Simulation summary

Formula & Space group & System & Functional & Remark & Result \\
\hline
HfTiSi4 & F222 & - & GGA-PBEsol & doubtful: it includes the strain energy of another functional's geometry & formation energy -0.63 eV/atom \\
vanadium tin sulfide VSnS$_4$ & - & nanosheet & GGA-PBE & - & work function Φ 5.91 eV \\